- monoclinic Ti₂NbCo₄Ag (space group P2/m): r²SCAN (remark: doubtful) volume 13.5 Å³/atom
- orthorhombic Zr₂Pd₃PtSi₄ (space group C222): r²SCAN volume 15.9 Å³/atom